corundum-type Ga2O3, Ta_Ga center, +2 charge state, excluding phonon scattering by free carriers, isotropic average by HSE06 (partly with r²SCAN force constants) + T-matrix and Boltzmann transport (remark: the same calculation in r2SCAN missed its lab check on dopants that give free carriers; the defect's scattering is probably a little low) -> critical defect density n_c for a 10% loss of lattice thermal conductivity (LTC) at 300 K 4.5e+19 cm⁻³, critical defect density n_c for a 50% loss of lattice thermal conductivity (LTC) at 300 K 8.8e+20 cm⁻³
zinc-blende AlAs in F-43m, O on As's site, charge +1, O relaxed off the site, no free-carrier scattering by r²SCAN + T-matrix and Boltzmann transport (remark: this method missed its lab check on dopants that give free carriers; the defect's scattering is probably a little low) -> critical defect density n_c for a 10% loss of lattice thermal conductivity (LTC) at 300 K 2.8e+18 cm⁻³, critical defect density n_c for a 50% loss of lattice thermal conductivity (LTC) at 300 K 3.6e+19 cm⁻³
wurtzite ZnO in P63mc, P on O's site, neutral, 1 unpaired electron, averaged over directions by PBEsol (partly with r²SCAN force constants) + T-matrix and Boltzmann transport (remark: the same calculation in r2SCAN missed its lab check; leaves out scattering by the defect's spin or reorientation; the change in the bonds probably reaches beyond the atoms calculated; sensitive to a small gap between the defect's levels) -> critical defect density n_c for a 10% loss of lattice thermal conductivity (LTC) at 300 K 1.1e+19 cm⁻³, critical defect density n_c for a 50% loss of lattice thermal conductivity (LTC) at 300 K 1.8e+20 cm⁻³
diamond-cubic Ge in #227, Sn_Ge center, uncharged by HSE06 (partly with r²SCAN force constants) + T-matrix and Boltzmann transport (remark: the same calculation in r2SCAN missed its lab check) -> critical defect density n_c for a 10% loss of lattice thermal conductivity (LTC) at 300 K 3.5e+19 cm⁻³, critical defect density n_c for a 50% loss of lattice thermal conductivity (LTC) at 300 K 9.2e+20 cm⁻³
cubic BAs in #216, Al_i center, q = +1, no scattering by free electrons or holes by HSE06 (partly with r²SCAN force constants) + T-matrix and Boltzmann transport (remark: the same calculation in r2SCAN missed its lab check on dopants that give free carriers; rough, as its electronic state depends on the k-points; the force constants are rough) -> critical defect density n_c for a 10% loss of lattice thermal conductivity (LTC) at 300 K 2.7e+17 cm⁻³, critical defect density n_c for a 50% loss of lattice thermal conductivity (LTC) at 300 K 2.9e+18 cm⁻³
3C-SiC in F-43m, Ti on Si's site, neutral by HSE06 (partly with r²SCAN force constants) + T-matrix and Boltzmann transport (remark: the same calculation in r2SCAN missed its lab check; may not be converged in the phonon mesh; from a small supercell, whose images affect the defect strongly) -> critical defect density n_c for a 10% loss of lattice thermal conductivity (LTC) at 300 K 6.1e+18 cm⁻³, critical defect density n_c for a 50% loss of lattice thermal conductivity (LTC) at 300 K 1.3e+20 cm⁻³
wurtzite GaN, Mn_Ga center, zero charge, 4 unpaired e⁻, directional avg. by HSE06 (partly with r²SCAN force constants) + T-matrix and Boltzmann transport (remark: the same calculation in r2SCAN missed its lab check; leaves out scattering by the defect's spin or reorientation; from a small supercell, whose images affect the defect strongly) -> critical defect density n_c for a 10% loss of lattice thermal conductivity (LTC) at 300 K 4.4e+18 cm⁻³, critical defect density n_c for a 50% loss of lattice thermal conductivity (LTC) at 300 K 6.1e+19 cm⁻³
zinc-blende Ge0.5Si0.5 in #216, Mg_Si center, ordered structure, -2 charge state, electron-phonon scattering neglected by HSE06 (partly with r²SCAN force constants) + T-matrix and Boltzmann transport (remark: the same calculation in r2SCAN missed its lab check on dopants that give free carriers; the change in the bonds probably reaches beyond the atoms calculated; the real, disordered material conducts heat much less well) -> critical defect density n_c for a 10% loss of lattice thermal conductivity (LTC) at 300 K 2.6e+18 cm⁻³, critical defect density n_c for a 50% loss of lattice thermal conductivity (LTC) at 300 K 4.8e+19 cm⁻³
zinc-blende ZnSe in F-43m, B on Zn's site, charge +1, no free-carrier scattering by PBEsol (partly with r²SCAN force constants) + T-matrix and Boltzmann transport (remark: the same calculation in r2SCAN missed its lab check on dopants that give free carriers; the defect's scattering is probably a little low) -> critical defect density n_c for a 10% loss of lattice thermal conductivity (LTC) at 300 K 4.2e+19 cm⁻³, critical defect density n_c for a 50% loss of lattice thermal conductivity (LTC) at 300 K 7.3e+20 cm⁻³
zinc-blende InP in F-43m, Cl on P's site, charge +2, no free-carrier scattering by r²SCAN + T-matrix and Boltzmann transport (remark: this method missed its lab check on dopants that give free carriers; the defect's scattering is probably a little low) -> critical defect density n_c for a 10% loss of lattice thermal conductivity (LTC) at 300 K 1.3e+18 cm⁻³, critical defect density n_c for a 50% loss of lattice thermal conductivity (LTC) at 300 K 2.5e+19 cm⁻³
BN in F-43m, Co on B's site, charge -1, 3 unpaired electrons, no free-carrier scattering by PBEsol (partly with r²SCAN force constants) + T-matrix and Boltzmann transport (remark: the same calculation in r2SCAN missed its lab check on dopants that give free carriers; the defect's scattering is probably a little low; leaves out scattering by the defect's spin or reorientation) -> critical defect density n_c for a 10% loss of lattice thermal conductivity (LTC) at 300 K 3.3e+18 cm⁻³, critical defect density n_c for a 50% loss of lattice thermal conductivity (LTC) at 300 K 6.2e+19 cm⁻³
rhombohedral ZnInGaO4 in #160, As_Zn center, modeled as ordered, net charge +1 per defect, ignoring phonon scattering by free carriers, mean over all directions by PBEsol (partly with r²SCAN force constants) + T-matrix and Boltzmann transport (remark: the same calculation in r2SCAN missed its lab check on dopants that give free carriers; the defect's scattering is probably a little low; the real, disordered material conducts heat much less well; rough, as it relaxed to another structure than r2SCAN's; that move may be an artifact of one k-point) -> critical defect density n_c for a 10% loss of lattice thermal conductivity (LTC) at 300 K 8.7e+18 cm⁻³, critical defect density n_c for a 50% loss of lattice thermal conductivity (LTC) at 300 K 2e+20 cm⁻³
diamond cubic Si in Fd-3m, Mg on Si's site, charge -2, no free-carrier scattering by r²SCAN + T-matrix and Boltzmann transport (remark: this method missed its lab check on dopants that give free carriers) -> critical defect density n_c for a 10% loss of lattice thermal conductivity (LTC) at 300 K 6.5e+18 cm⁻³, critical defect density n_c for a 50% loss of lattice thermal conductivity (LTC) at 300 K 1.3e+20 cm⁻³
zinc-blende InAs in #216, Si_In center, q = +1, no scattering by free electrons or holes by HSE06 (partly with r²SCAN force constants) + T-matrix and Boltzmann transport (remark: the same calculation in r2SCAN missed its lab check on dopants that give free carriers; the defect's scattering is probably a little low) -> critical defect density n_c for a 10% loss of lattice thermal conductivity (LTC) at 300 K 2.2e+19 cm⁻³, critical defect density n_c for a 50% loss of lattice thermal conductivity (LTC) at 300 K 3.4e+20 cm⁻³
bixbyite In2O3 in Ia-3, Ca on In's site, C2-symmetric In site, charge -1, no free-carrier scattering by PBEsol (partly with r²SCAN force constants) + T-matrix and Boltzmann transport (remark: the same calculation in r2SCAN missed its lab check on dopants that give free carriers; the defect's scattering is probably a little low) -> critical defect density n_c for a 10% loss of lattice thermal conductivity (LTC) at 300 K 2.7e+20 cm⁻³
alpha-Al2O3 in #167, As_O center, -1 charge state, excluding phonon scattering by free carriers, isotropic average by r²SCAN + T-matrix and Boltzmann transport (remark: this method missed its lab check on dopants that give free carriers; the defect's scattering is probably a little low) -> critical defect density n_c for a 10% loss of lattice thermal conductivity (LTC) at 300 K 1.4e+19 cm⁻³, critical defect density n_c for a 50% loss of lattice thermal conductivity (LTC) at 300 K 2.2e+20 cm⁻³
zinc-blende GaP in F-43m, interstitial H, charge -1, no free-carrier scattering by PBEsol (partly with r²SCAN force constants) + T-matrix and Boltzmann transport (remark: the same calculation in r2SCAN missed its lab check on dopants that give free carriers; the defect's scattering is probably a little low; may not be converged in the phonon mesh) -> critical defect density n_c for a 10% loss of lattice thermal conductivity (LTC) at 300 K 1.4e+18 cm⁻³, critical defect density n_c for a 50% loss of lattice thermal conductivity (LTC) at 300 K 3.8e+19 cm⁻³
bromellite (BeO), Si_Be center, +2 charge state, excluding phonon scattering by free carriers, isotropic average by r²SCAN + T-matrix and Boltzmann transport (remark: this method missed its lab check on dopants that give free carriers; the defect's scattering is probably a little low) -> critical defect density n_c for a 10% loss of lattice thermal conductivity (LTC) at 300 K 9.4e+18 cm⁻³, critical defect density n_c for a 50% loss of lattice thermal conductivity (LTC) at 300 K 1.3e+20 cm⁻³
cubic C in #227, Ti_i center, uncharged by HSE06 (partly with r²SCAN force constants) + T-matrix and Boltzmann transport (remark: the same calculation in r2SCAN missed its lab check; from a small supercell, whose images affect the defect strongly) -> critical defect density n_c for a 10% loss of lattice thermal conductivity (LTC) at 300 K 1e+18 cm⁻³, critical defect density n_c for a 50% loss of lattice thermal conductivity (LTC) at 300 K 1.4e+19 cm⁻³
wurtzite AlN in #186, Ir_Al center, +2 charge state, excluding phonon scattering by free carriers, isotropic average by HSE06 (partly with r²SCAN force constants) + T-matrix and Boltzmann transport (remark: the same calculation in r2SCAN missed its lab check on dopants that give free carriers; the defect's scattering is probably a little low; from a small supercell, whose images affect the defect strongly) -> critical defect density n_c for a 10% loss of lattice thermal conductivity (LTC) at 300 K 1.3e+18 cm⁻³, critical defect density n_c for a 50% loss of lattice thermal conductivity (LTC) at 300 K 3e+19 cm⁻³
periclase (MgO), P_Mg center, q = +3, no scattering by free electrons or holes by HSE06 (partly with r²SCAN force constants) + T-matrix and Boltzmann transport (remark: the same calculation in r2SCAN missed its lab check on dopants that give free carriers; the defect's scattering is probably a little low) -> critical defect density n_c for a 10% loss of lattice thermal conductivity (LTC) at 300 K 3.5e+19 cm⁻³, critical defect density n_c for a 50% loss of lattice thermal conductivity (LTC) at 300 K 7.1e+20 cm⁻³
monoclinic HfO2 in #14, As_O center, O_3c site, off-site As, defect charge -1, scattering by carriers omitted, directional average by r²SCAN + T-matrix and Boltzmann transport (remark: this method missed its lab check on dopants that give free carriers; the defect's scattering is probably a little low; the host's anharmonic force constants fit less well than usual) -> critical defect density n_c for a 10% loss of lattice thermal conductivity (LTC) at 300 K 2.3e+19 cm⁻³, critical defect density n_c for a 50% loss of lattice thermal conductivity (LTC) at 300 K 3.7e+20 cm⁻³